{"formula": "180-degree domain wall lying in the (110) plane of tetragonal PbTiO3", "case": "both lattice directions normal to the polar axis strained by -1%", "xc": "DFT-PBEsol", "remark": "the same calculation in r2SCAN+rVV10 missed its lab check", "domain wall width 2ξ from a tanh fit [angstrom]": 2.4}